Crystal	Method	Result
P-3m1 Mg3Sb2(10-11) on P63mc CdS(10-10)	r2SCAN+rVV10 with HSE06 band edges	hole barrier from Mg₃Sb₂ into CdS 1.96 eV; electron barrier from CdS into Mg₃Sb₂ 0.288 eV
MgBr₂(0001)/PbTi₃O₇(001) heterojunction	r2SCAN+rVV10 with HSE06 band edges	hole barrier from MgBr₂ into PbTi₃O₇ -1.29 eV; electron barrier from PbTi₃O₇ into MgBr₂ 0.884 eV